Relaxed structures from a DFT study of interstitial H in amorphous In-Hf-Zn oxide (In:Hf:Zn = 3:1:2)

They can include metastable forms and reference structures, such as a clean host or a free molecule. Learned potentials proposed many of the starting structures, and made any amorphous part.

A periodic cell (HHf10In30O85Zn20, charge +1), relaxed in HSE06:
146
Lattice="12.2939 0 0 0 12.2939 0 0 0 12.2939" pbc="T T T"
O 10.046 3.055 0.048
In 11.761 1.56 0.075
In 6.916 11.182 0.133
Zn 2.332 8.275 0.183
O 4.068 9.267 0.279
In 5.241 2.071 0.421
O 5.006 4.306 0.455
O 2.026 4.554 0.596
O 8.233 5.254 0.568
O 11.532 6.63 0.629
O 3.117 1.369 0.712
In 3.528 11.45 0.728
O 7.295 9.221 0.848
Zn 11.69 10.775 1.029
O 5.441 12.218 1.042
In 8.416 3.281 1.416
In 5.529 7.933 1.45
Zn 2.126 2.771 1.57
O 11.114 0.298 1.741
O 3.892 6.486 1.832
Zn 9.168 0.147 1.867
O 0.135 2.604 1.853
O 1.381 7.845 1.877
Zn 8.867 9.33 2.329
O 5.556 2.626 2.437
In 1.989 5.749 2.36
O 9.579 7.616 2.401
Hf 11.609 7.558 2.462
O 2.803 10.705 2.518
O 8.226 1.649 2.577
In 4.996 4.665 2.578
Zn 8.516 6.006 2.625
O 6.607 6.406 2.622
O 11.553 9.606 2.601
O 9.579 4.336 2.894
O 8.405 11.003 2.936
O 2.897 3.942 3.021
Zn 11.48 4.053 2.985
In 2.822 8.621 3.219
O 0.074 5.751 3.316
Hf 12.047 1.182 3.392
O 4.903 8.578 3.435
O 2.006 1.219 3.617
Zn 5.123 1.238 3.554
H 7.468 9.905 4.085
O 0.31 11.722 4.17
O 2.38 6.846 4.269
Hf 2.418 11.682 4.261
O 10.322 1.03 4.369
In 8.702 2.412 4.445
O 12.288 2.954 4.468
O 4.641 11.916 4.514
O 5.003 5.172 4.608
In 6.225 6.986 4.614
O 11.785 7.902 4.584
O 1.671 9.657 4.675
Hf 11.775 9.938 4.662
Zn 5.217 10.062 4.74
Zn 8.984 11.81 4.672
In 2.506 2.949 4.76
O 7.493 4.024 4.751
O 7.065 9.36 4.794
O 8.261 6.884 5.211
O 4.536 2.158 5.288
O 9.877 10.187 5.256
Hf 0.649 6.43 5.417
Zn 3.622 6.144 5.612
O 7.836 0.765 5.693
O 2.096 4.861 5.938
In 5.825 3.692 5.967
In 8.634 8.742 6.144
In 8.768 5.133 6.19
O 3.948 9.465 6.157
O 9.538 3.163 6.312
O 2.304 11.618 6.286
In 5.67 0.444 6.424
In 11.605 2.857 6.412
O 11.64 5.309 6.407
O 1.669 2.28 6.547
O 5.171 7.013 6.486
O 12.276 10.139 6.729
Hf 2.047 9.597 6.767
O 1.472 7.594 6.876
O 6.312 10.937 7.161
O 6.948 4.893 7.301
O 10.947 1.121 7.496
O 6.332 2.139 7.544
In 8.789 1.398 7.569
O 4.209 4.147 7.575
O 9.931 8.224 7.621
In 5.179 8.822 7.65
In 2.409 0.749 7.739
Hf 2.136 3.936 7.789
Zn 11.656 11.697 7.803
O 7.299 8.636 7.882
O 4.382 0.489 8.201
O 9.461 5.572 8.202
Zn 11.575 8.915 8.156
O 0.06 3.453 8.285
In 5.447 5.799 8.448
In 11.509 5.487 8.54
O 8.789 11.883 8.727
O 2.054 9.601 8.813
Zn 8.019 4.395 8.909
Hf 7.228 10.614 8.938
O 0.913 0.176 8.995
Hf 4.908 2.557 8.986
O 4.194 7.378 9.034
O 2.827 2.508 9.054
O 1.664 5.347 9.093
In 8.677 7.455 9.094
O 8.57 2.641 9.23
In 2.054 7.445 9.275
O 12.174 7.445 9.319
Zn 11.979 1.83 9.373
O 11.536 10.463 9.447
O 5.28 9.807 9.52
O 7.243 6.072 9.764
O 5.49 4.213 9.918
Zn 4.669 11.787 9.932
O 8.451 9.531 10.192
Hf 1.143 10.885 10.379
O 6.568 11.78 10.474
O 10.677 0.932 10.608
O 11.495 4.954 10.561
In 9.922 11.171 10.578
O 4.68 1.612 10.736
Zn 4.835 8.411 10.767
O 2.98 11.665 10.949
In 8.765 1.776 11.048
O 9.611 7.159 11.005
Zn 2.629 1.511 11.058
O 0.887 2.471 11.06
In 1.139 4.641 11.078
O 2.379 6.72 11.26
In 11.548 8.026 11.287
O 0.981 9.158 11.415
In 6.554 5.104 11.552
O 5.513 6.969 11.864
Zn 8.673 8.598 11.924
In 10.134 5.285 12.018
O 0.408 11.819 12.008
O 7.196 2.724 12.062
Zn 3.763 5.744 12.234
O 10.425 9.693 12.155
O 8.733 12.183 12.19

A periodic cell (HHf10In30O85Zn20, charge -1), relaxed in r2SCAN:
146
Lattice="12.2939 0 0 0 12.2939 0 0 0 12.2939" pbc="T T T"
In 11.772 1.597 0.09
O 10.004 3.041 0.148
Zn 2.357 8.3 0.189
O 4.061 9.321 0.19
In 5.209 2.165 0.343
O 4.969 4.325 0.438
O 2.039 4.53 0.641
O 8.178 5.245 0.606
O 11.563 6.564 0.644
O 3.163 1.377 0.711
In 3.569 11.471 0.716
O 7.183 9.22 0.752
Zn 11.81 10.783 1.004
O 5.559 12.276 1.081
In 5.558 7.943 1.404
In 8.231 3.25 1.484
Zn 2.145 2.744 1.609
O 11.17 0.303 1.722
O 3.924 6.487 1.839
Zn 9.271 12.093 1.838
O 0.165 2.62 1.859
O 1.406 7.833 1.875
O 5.974 2.7 2.326
Zn 9.34 9.656 2.316
In 2.04 5.726 2.404
O 9.616 7.705 2.36
O 8.306 1.407 2.516
Hf 11.634 7.531 2.457
O 2.752 10.74 2.475
In 5.106 4.675 2.579
O 6.623 6.395 2.638
O 11.611 9.604 2.56
Zn 6.365 0.828 2.793
Zn 11.453 4.041 2.928
O 9.535 4.284 2.907
Zn 8.568 6.1 2.851
H 7.408 10.923 2.937
O 3.015 3.9 3.017
In 2.841 8.65 3.237
O 0.081 5.719 3.316
O 4.912 8.693 3.292
Hf 12.03 1.167 3.409
O 1.959 1.23 3.646
O 6.996 11.431 3.662
O 0.27 11.718 4.188
O 2.386 6.851 4.287
Hf 2.477 11.69 4.271
O 10.272 0.913 4.367
In 8.801 2.417 4.42
O 12.132 2.943 4.437
Zn 5.491 10.202 4.447
O 5.019 5.166 4.619
In 6.218 7 4.649
O 11.771 7.895 4.567
O 7.531 3.987 4.721
O 1.627 9.66 4.65
Hf 11.752 9.955 4.652
O 4.481 11.848 4.655
Zn 8.8 11.802 4.729
In 2.694 2.881 4.769
O 8.408 6.774 5.026
O 9.73 10.133 4.988
O 6.675 8.93 5.318
Hf 0.622 6.419 5.42
O 4.554 2.194 5.47
Zn 3.611 6.117 5.633
O 7.81 0.871 5.707
O 2.078 4.854 5.92
In 5.897 3.691 5.981
In 8.592 8.68 6.062
O 3.84 9.39 6.102
In 8.87 5.133 6.197
In 5.619 0.472 6.311
O 9.559 3.154 6.332
O 2.158 11.607 6.308
In 11.631 2.826 6.421
O 11.589 5.301 6.394
O 1.634 2.303 6.506
O 5.109 6.908 6.571
Hf 2.025 9.589 6.749
O 12.164 10.127 6.694
O 1.36 7.594 6.893
O 6.407 11.025 7.142
O 7.003 4.928 7.287
In 5.343 8.9 7.359
O 10.933 1.112 7.508
In 8.728 1.442 7.598
O 6.41 2.122 7.629
O 4.202 4.166 7.605
O 9.921 8.239 7.556
In 2.387 0.763 7.71
Hf 2.143 3.948 7.78
Zn 11.645 11.695 7.788
O 7.353 8.647 7.985
O 4.371 0.49 8.15
Zn 11.573 8.889 8.136
O 9.481 5.612 8.237
O 0.062 3.445 8.297
In 5.441 5.842 8.456
In 11.525 5.466 8.565
O 2.015 9.621 8.805
O 8.807 11.913 8.752
Zn 8.018 4.432 8.927
Hf 7.244 10.622 8.92
O 0.9 0.192 9.001
O 2.802 2.495 9.023
Hf 4.908 2.558 8.951
O 1.62 5.353 9.079
O 4.152 7.382 9.076
In 8.719 7.496 9.14
O 8.718 2.736 9.248
O 12.152 7.446 9.333
In 2.056 7.454 9.274
Zn 11.973 1.837 9.37
O 5.264 9.812 9.373
O 11.548 10.453 9.429
O 7.249 6.107 9.764
Zn 4.62 11.703 9.8
O 5.528 4.203 9.897
O 8.453 9.586 10.28
Hf 1.163 10.888 10.353
O 6.496 11.817 10.41
O 10.724 0.955 10.616
O 11.459 4.926 10.596
In 9.954 11.182 10.576
O 4.638 1.639 10.705
Zn 4.854 8.435 10.662
O 3.001 11.69 10.915
Zn 2.62 1.511 11.028
In 8.805 1.813 11.057
O 0.911 2.495 11.067
In 1.122 4.679 11.128
O 9.602 7.171 11.071
O 2.284 6.694 11.294
In 11.574 7.994 11.316
O 0.998 9.17 11.42
In 6.556 5.124 11.536
O 5.441 6.966 11.811
O 7.179 2.746 11.983
Zn 8.714 8.618 12.047
O 0.47 11.845 11.996
In 10.088 5.248 12.078
O 8.748 12.206 12.126
Zn 3.741 5.78 12.235
O 10.5 9.689 12.164
In 6.944 11.145 12.291

A periodic cell (HHf10In30O85Zn20, charge -1), relaxed in HSE06:
146
Lattice="12.2939 0 0 0 12.2939 0 0 0 12.2939" pbc="T T T"
In 6.944 11.161 0.017
In 11.775 1.602 0.094
O 10.015 3.053 0.14
Zn 2.34 8.311 0.187
O 4.048 9.327 0.189
In 5.214 2.181 0.335
O 4.979 4.337 0.41
O 8.169 5.227 0.542
O 11.541 6.588 0.639
O 3.175 1.381 0.722
O 2.027 4.547 0.652
O 7.166 9.225 0.723
In 3.576 11.476 0.725
Zn 11.796 10.783 0.986
O 5.556 12.278 1.083
In 5.549 7.956 1.4
In 8.245 3.265 1.469
Zn 2.147 2.755 1.61
O 11.178 0.307 1.714
O 3.938 6.469 1.848
Zn 9.274 12.131 1.83
O 0.166 2.612 1.87
O 1.424 7.831 1.893
O 5.951 2.726 2.317
Zn 9.34 9.651 2.335
In 2.054 5.732 2.418
O 9.631 7.701 2.399
O 8.301 1.445 2.521
Hf 11.645 7.531 2.462
O 2.767 10.759 2.487
In 5.106 4.687 2.565
O 6.629 6.408 2.64
O 11.616 9.601 2.561
Zn 6.366 0.857 2.772
Zn 11.448 4.046 2.937
O 9.529 4.31 2.873
Zn 8.575 6.109 2.886
H 7.433 10.964 2.927
O 3.015 3.908 3.028
O 0.096 5.719 3.316
In 2.836 8.665 3.251
O 4.897 8.709 3.267
Hf 12.029 1.163 3.411
O 7.002 11.454 3.648
O 1.952 1.237 3.678
O 0.278 11.716 4.188
O 10.257 0.88 4.339
O 2.4 6.862 4.292
Hf 2.48 11.693 4.289
In 8.804 2.386 4.439
O 12.071 2.924 4.449
Zn 5.516 10.213 4.394
O 5.045 5.168 4.614
In 6.235 6.989 4.649
O 11.796 7.894 4.566
O 7.546 3.951 4.74
O 1.635 9.67 4.661
Hf 11.765 9.951 4.652
O 4.486 11.844 4.68
Zn 8.801 11.783 4.744
In 2.713 2.881 4.772
O 9.739 10.111 5.002
O 8.403 6.745 5.052
O 6.697 8.923 5.284
Hf 0.643 6.419 5.428
O 4.553 2.198 5.479
Zn 3.632 6.12 5.627
O 7.83 0.86 5.735
O 2.104 4.857 5.921
In 5.897 3.68 5.973
In 8.613 8.655 6.054
O 3.83 9.383 6.111
In 8.838 5.102 6.219
In 5.617 0.47 6.325
O 9.569 3.149 6.332
O 2.158 11.608 6.325
In 11.63 2.828 6.438
O 11.64 5.302 6.432
O 1.639 2.315 6.501
O 5.13 6.929 6.567
O 12.17 10.119 6.696
Hf 2.027 9.586 6.767
O 1.376 7.591 6.899
O 6.408 11.028 7.138
O 6.978 4.925 7.273
In 5.398 8.936 7.28
O 10.933 1.104 7.498
O 9.937 8.19 7.542
In 8.744 1.436 7.609
O 6.387 2.117 7.608
O 4.195 4.179 7.633
In 2.388 0.777 7.703
Hf 2.131 3.953 7.783
Zn 11.673 11.698 7.787
O 7.39 8.668 7.947
Zn 11.564 8.888 8.144
O 4.362 0.486 8.159
O 9.464 5.576 8.244
O 0.057 3.436 8.304
In 5.431 5.849 8.441
In 11.507 5.458 8.578
O 1.997 9.6 8.824
O 8.778 11.93 8.776
Hf 4.905 2.555 8.945
Zn 7.95 4.418 8.934
Hf 7.237 10.614 8.926
O 0.916 0.19 8.998
O 2.8 2.497 9.009
O 1.605 5.335 9.101
O 4.115 7.309 9.113
In 8.72 7.484 9.115
O 8.684 2.722 9.249
In 2.04 7.43 9.276
O 12.145 7.439 9.344
O 5.258 9.764 9.31
Zn 11.995 1.831 9.388
O 11.539 10.466 9.428
O 7.218 6.159 9.741
Zn 4.587 11.641 9.774
O 5.648 4.17 9.857
O 8.469 9.583 10.243
Hf 1.151 10.887 10.361
O 6.443 11.743 10.428
O 10.725 0.962 10.624
O 11.459 4.932 10.606
Zn 4.838 8.415 10.634
In 9.943 11.193 10.566
O 4.628 1.672 10.71
O 2.997 11.679 10.929
Zn 2.627 1.506 11.042
O 9.599 7.175 11.047
In 8.821 1.827 11.059
O 0.917 2.504 11.087
In 1.113 4.685 11.143
O 2.259 6.699 11.304
In 11.557 8.003 11.312
In 6.542 5.167 11.517
O 0.962 9.189 11.452
O 5.432 6.978 11.824
O 7.195 2.686 12.017
Zn 8.701 8.636 12.008
O 0.466 11.862 11.988
In 10.084 5.265 12.07
O 10.485 9.698 12.146
O 8.739 12.207 12.105
Zn 3.728 5.792 12.244

A periodic cell (HHf10In30O85Zn20, charge -1), relaxed in r2SCAN:
146
Lattice="12.2939 0 0 0 12.2939 0 0 0 12.2939" pbc="T T T"
In 11.621 1.594 0.115
Zn 3.872 5.628 0.122
Zn 8.909 8.563 0.242
O 3.977 9.222 0.227
In 5.28 1.896 0.346
Zn 2.3 8.084 0.282
O 3.156 1.351 0.371
In 3.551 11.388 0.571
O 2.19 4.434 0.708
O 5.159 4.213 0.801
O 8.254 5.205 0.765
O 11.374 6.636 0.784
O 7.17 9.218 0.828
O 5.581 11.947 0.773
Zn 11.772 10.781 1.122
In 5.491 7.987 1.419
In 8.472 3.098 1.458
O 10.805 0.175 1.722
Zn 2.307 2.529 1.718
O 0.372 2.188 1.78
O 3.774 6.807 1.774
Zn 8.887 12.134 1.894
O 1.265 7.693 1.954
O 9.476 8.429 2.251
H 10.03 9.238 2.298
O 5.181 1.857 2.425
O 2.777 10.743 2.395
O 7.898 1.383 2.503
In 2.16 5.66 2.485
O 11.703 9.53 2.574
Zn 8.254 5.789 2.735
Hf 11.466 7.371 2.652
Zn 6.185 0.229 2.823
O 6.962 7.197 2.828
O 10.16 2.899 2.862
In 5.272 3.846 2.934
Zn 7.744 9.209 3.02
O 3.084 3.888 3.146
In 2.769 8.623 3.148
O 7.709 11.151 3.225
Hf 11.702 1.279 3.349
O 7.457 3.999 3.292
O 10.055 5.961 3.335
O 2.262 1.289 3.546
Zn 11.224 4.332 3.467
O 0.308 5.682 3.495
O 4.837 8.74 3.47
O 0.322 11.87 4.018
Hf 2.531 11.772 4.13
In 8.631 2.337 4.315
O 2.541 6.865 4.384
Hf 11.824 10.059 4.53
O 4.731 11.85 4.487
O 10.124 0.776 4.553
O 0.049 2.881 4.575
O 5.2 5.169 4.644
In 5.898 7.193 4.641
O 1.678 9.723 4.612
O 11.864 7.952 4.69
O 9.841 9.95 4.845
In 2.474 2.886 4.854
Zn 5.4 10.092 4.863
Zn 8.774 11.658 4.982
O 7.045 8.935 5.066
O 4.546 2.353 5.459
Hf 0.759 6.502 5.467
O 7.544 1.035 5.656
Zn 3.647 6.007 5.763
O 9.459 3.528 5.945
In 8.942 8.377 5.89
O 2.082 4.847 6.05
In 9.295 5.63 6.145
In 5.81 3.791 6.226
O 3.926 9.509 6.205
O 2.278 11.707 6.188
In 5.511 0.55 6.289
O 11.581 5.442 6.408
In 11.485 2.951 6.455
O 1.686 2.328 6.718
O 5.066 6.994 6.653
Hf 2.001 9.679 6.692
O 12.151 10.222 6.659
O 1.523 7.677 6.934
O 9.07 11.508 7.074
O 7.137 5.067 7.152
O 6.215 10.93 7.241
Zn 11.024 11.676 7.498
O 10.824 1.294 7.607
In 8.537 1.362 7.612
O 6.359 2.261 7.71
O 4.24 4.321 7.701
In 5.153 8.961 7.713
In 2.3 0.689 7.77
Hf 2.176 3.95 7.926
O 9.471 8.973 7.897
O 4.316 0.575 8.115
Zn 11.395 9.1 8.148
O 0.015 3.56 8.312
O 9.6 5.907 8.326
O 7.042 8.505 8.281
Hf 7.852 10.533 8.396
In 11.648 5.599 8.617
In 5.524 5.928 8.577
Zn 8.211 4.512 8.731
O 2.051 9.788 8.731
O 1.607 5.498 9.034
Hf 4.955 2.555 9.147
O 8.832 2.815 9.127
O 4.22 7.664 9.186
O 12.077 7.652 9.203
O 0.997 0.425 9.29
O 2.894 2.586 9.302
O 8.046 0.065 9.368
Zn 11.804 1.864 9.363
In 2.018 7.619 9.385
In 8.585 7.574 9.36
O 11.47 10.701 9.353
O 7.299 5.922 9.832
Zn 4.638 11.838 9.779
O 5.322 4.262 10.107
O 5.647 10.248 10.148
O 8.405 9.816 10.333
Hf 1.073 10.895 10.325
O 5.313 1.282 10.594
O 10.579 0.911 10.672
O 11.649 5.429 10.726
In 8.572 1.653 10.847
In 10 11.16 10.836
O 2.951 11.636 10.823
Zn 2.22 1.442 10.938
Zn 4.874 8.497 10.868
O 0.636 2.628 11.027
In 1.226 4.69 11.211
O 9.513 7.234 11.209
O 1.115 8.988 11.215
O 2.412 6.569 11.293
In 11.598 7.873 11.327
In 6.595 4.993 11.681
In 6.875 10.829 11.786
O 5.518 6.875 11.876
O 7.215 2.74 12.028
O 0.38 11.758 12.013
In 10.1 5.253 12.08
O 10.008 3.113 12.239
O 10.612 9.635 12.169
O 8.517 12.082 12.185

A periodic cell (HHf10In30O85Zn20, charge -1), relaxed in HSE06:
146
Lattice="12.2939 0 0 0 12.2939 0 0 0 12.2939" pbc="T T T"
In 11.613 1.613 0.117
Zn 3.869 5.63 0.125
Zn 8.911 8.576 0.232
O 3.979 9.214 0.237
In 5.281 1.897 0.348
Zn 2.295 8.085 0.275
O 3.164 1.349 0.38
In 3.563 11.381 0.58
O 2.18 4.454 0.708
O 8.257 5.202 0.732
O 11.393 6.658 0.75
O 5.167 4.209 0.792
O 7.159 9.214 0.827
O 5.577 11.95 0.776
Zn 11.761 10.796 1.118
In 5.485 7.98 1.414
In 8.477 3.099 1.454
O 10.804 0.185 1.721
Zn 2.305 2.527 1.722
O 0.373 2.181 1.78
O 3.786 6.792 1.78
Zn 8.886 12.151 1.894
O 1.287 7.697 1.961
O 9.482 8.436 2.238
H 10.051 9.229 2.3
O 5.195 1.874 2.418
O 2.796 10.747 2.405
O 7.904 1.397 2.513
In 2.174 5.661 2.492
Hf 11.482 7.366 2.635
O 11.7 9.528 2.567
Zn 8.257 5.793 2.707
Zn 6.19 0.243 2.825
O 6.957 7.199 2.82
O 10.161 2.894 2.862
In 5.286 3.855 2.919
Zn 7.745 9.213 3.003
O 3.095 3.89 3.148
In 2.773 8.623 3.158
O 7.712 11.155 3.228
Hf 11.698 1.285 3.349
O 7.465 4.001 3.261
O 10.072 5.96 3.276
Zn 11.222 4.332 3.477
O 0.32 5.682 3.485
O 4.834 8.728 3.476
O 2.261 1.291 3.569
O 0.321 11.865 4.011
Hf 2.525 11.77 4.14
In 8.64 2.341 4.312
O 2.549 6.866 4.381
Hf 11.832 10.049 4.523
O 4.732 11.852 4.516
O 10.122 0.78 4.555
O 0.031 2.875 4.59
O 5.222 5.163 4.637
In 5.905 7.187 4.627
O 1.684 9.725 4.614
O 11.875 7.947 4.668
O 9.851 9.944 4.85
In 2.513 2.882 4.856
Zn 5.389 10.082 4.872
Zn 8.781 11.661 4.985
O 7.048 8.916 5.071
O 4.564 2.353 5.466
Hf 0.765 6.498 5.459
O 7.555 1.058 5.676
Zn 3.657 6.002 5.753
O 9.476 3.567 5.907
In 8.948 8.38 5.877
O 2.086 4.848 6.045
In 5.8 3.794 6.239
In 9.313 5.647 6.164
O 3.92 9.505 6.225
O 2.265 11.696 6.197
In 5.519 0.552 6.305
O 11.584 5.477 6.423
In 11.46 2.939 6.451
O 5.085 6.985 6.638
O 1.727 2.327 6.709
Hf 1.992 9.672 6.7
O 12.146 10.208 6.657
O 1.522 7.674 6.924
O 9.059 11.496 7.085
O 7.119 5.06 7.161
O 6.21 10.921 7.251
Zn 11.011 11.67 7.5
In 8.524 1.335 7.628
O 10.81 1.295 7.604
O 6.338 2.257 7.71
O 4.233 4.328 7.704
In 5.163 8.928 7.691
In 2.306 0.69 7.762
Hf 2.165 3.949 7.921
O 9.453 8.949 7.892
O 4.309 0.573 8.122
Zn 11.383 9.095 8.157
O 0.011 3.554 8.281
O 9.602 5.891 8.332
O 7.025 8.511 8.331
Hf 7.841 10.522 8.413
In 11.65 5.595 8.62
In 5.525 5.919 8.579
Zn 8.2 4.502 8.727
O 2.031 9.761 8.739
O 1.593 5.493 9.037
Hf 4.943 2.559 9.145
O 8.801 2.796 9.122
O 12.074 7.645 9.216
O 4.223 7.656 9.176
O 1.009 0.417 9.276
O 2.889 2.598 9.3
O 8.037 0.068 9.369
Zn 11.811 1.856 9.363
In 2.014 7.608 9.385
In 8.583 7.554 9.35
O 11.458 10.704 9.354
O 7.295 5.92 9.832
Zn 4.633 11.845 9.799
O 5.332 4.264 10.099
O 5.651 10.266 10.191
O 8.414 9.835 10.339
Hf 1.066 10.896 10.329
O 5.29 1.299 10.603
O 10.565 0.923 10.683
O 11.634 5.387 10.714
In 8.56 1.649 10.843
In 9.996 11.175 10.837
O 2.942 11.624 10.846
Zn 2.219 1.441 10.95
Zn 4.88 8.499 10.863
O 0.637 2.631 11.032
In 1.21 4.698 11.221
O 9.519 7.246 11.191
O 1.1 8.998 11.226
O 2.401 6.572 11.281
In 11.586 7.904 11.318
In 6.59 4.994 11.677
In 6.878 10.832 11.806
O 5.517 6.87 11.88
O 7.223 2.725 12.035
O 0.363 11.772 11.997
In 10.108 5.267 12.081
O 10.607 9.655 12.159
O 8.51 12.084 12.182
O 10.017 3.133 12.258

A periodic cell (Hf10In30O85Zn20), relaxed in r2SCAN:
145
Lattice="12.2939 0 0 0 12.2939 0 0 0 12.2939" pbc="T T T"
In 11.663 1.553 0.066
O 3.968 9.379 0.145
Zn 2.34 8.096 0.206
Zn 8.954 8.366 0.328
O 3.188 1.412 0.406
In 5.284 2.057 0.372
O 2.173 4.461 0.635
In 3.554 11.484 0.553
O 5.19 4.359 0.772
O 8.33 5.277 0.753
O 11.284 6.632 0.791
O 5.591 12.059 0.81
O 7.243 9.173 0.923
Zn 11.753 10.754 1.134
In 8.456 3.167 1.481
O 3.609 6.935 1.53
In 5.507 7.949 1.471
O 10.843 0.207 1.709
O 0.429 2.173 1.718
Zn 2.344 2.615 1.734
Zn 8.927 12.251 1.848
O 1.154 7.834 1.867
O 9.332 7.964 2.292
O 2.686 10.88 2.34
O 5.229 2.077 2.441
In 2.083 5.747 2.38
O 7.908 1.429 2.559
Hf 11.381 7.543 2.636
O 11.597 9.602 2.624
Zn 8.402 6.027 2.699
Zn 6.127 0.356 2.795
O 10.176 3 2.826
O 6.587 6.663 2.786
In 5.37 4.127 2.866
In 2.706 8.73 3.034
Zn 8.149 9.334 2.992
O 3.109 4.015 3.061
O 7.752 11.204 3.14
O 4.763 8.841 3.232
Hf 11.736 1.375 3.298
O 7.516 4.039 3.305
O 0.23 5.792 3.408
Zn 11.222 4.403 3.533
O 2.349 1.397 3.575
O 9.92 5.918 3.955
Hf 2.509 11.85 4.102
O 0.338 11.979 4.067
In 8.642 2.477 4.331
O 2.486 6.963 4.272
O 4.818 11.851 4.359
O 0.025 2.957 4.52
O 10.153 0.937 4.556
O 1.672 9.82 4.58
Zn 5.352 9.982 4.623
Hf 11.802 10.146 4.554
O 5.02 5.176 4.694
O 11.863 8.044 4.668
Zn 8.769 11.898 4.714
In 2.772 2.996 4.824
In 6.353 6.872 4.842
O 7.096 8.862 4.929
O 9.795 10.216 4.855
Hf 0.756 6.571 5.396
O 4.748 2.401 5.598
Zn 3.639 6.282 5.673
O 7.612 1.01 5.822
O 2.158 4.93 5.984
O 9.492 3.335 6.132
O 7.464 5.545 6.06
In 9.546 5.557 6.051
O 3.968 9.363 6.061
In 5.521 0.469 6.165
In 5.908 4.037 6.218
O 2.522 11.727 6.197
In 8.617 9.284 6.324
In 11.569 2.704 6.395
O 11.661 5.483 6.406
O 1.781 2.325 6.581
Hf 2.077 9.71 6.63
O 12.198 10.214 6.653
O 5.137 6.896 6.795
O 1.562 7.707 6.888
O 6.12 10.919 7.199
O 9.847 7.995 7.33
O 9.102 10.956 7.545
O 10.786 1.139 7.583
In 8.668 1.698 7.605
In 5.272 8.911 7.556
O 4.25 4.369 7.741
Zn 11.048 11.544 7.696
In 2.444 0.764 7.763
Hf 2.161 3.975 7.801
O 6.689 3.103 7.956
Zn 11.451 8.901 7.961
O 4.538 0.805 8.087
O 7.295 8.723 8.136
O 0.052 3.467 8.214
O 9.532 5.583 8.244
In 11.61 5.489 8.587
O 2.094 9.8 8.676
Zn 8.099 4.375 8.79
Hf 7.495 10.896 8.763
In 5.137 6.007 8.864
O 0.921 0.29 9.026
O 1.606 5.47 8.97
Hf 4.973 2.742 9.133
In 8.658 7.387 9.084
O 7.776 0.515 9.218
O 2.891 2.591 9.213
O 12.068 7.544 9.181
O 4.235 7.894 9.191
Zn 11.826 1.813 9.323
O 9.19 2.922 9.262
In 1.963 7.656 9.337
O 11.474 10.463 9.372
O 7.145 5.891 9.598
Zn 4.666 12.054 9.846
O 5.764 10.499 10.173
Hf 1.089 10.882 10.221
O 5.032 4.413 10.303
O 8.382 10.057 10.393
O 10.609 0.836 10.617
O 5.233 1.5 10.63
O 11.679 5.36 10.696
O 2.924 11.803 10.755
In 8.653 1.731 10.883
O 0.673 2.564 10.949
Zn 4.883 8.679 10.882
In 10.124 11.101 10.925
Zn 2.316 1.512 10.953
O 9.474 7.204 11.027
In 1.283 4.66 11.101
O 1.127 8.957 11.117
O 2.463 6.571 11.163
In 11.583 7.847 11.283
In 6.636 5.12 11.69
O 5.599 7.013 11.802
O 0.298 11.667 11.932
O 7.233 2.875 11.996
In 10.143 5.19 12.025
In 6.934 10.845 12.009
O 10.588 9.526 12.231
O 8.549 12.186 12.176
O 10.018 3.049 12.253
Zn 3.866 5.634 12.29
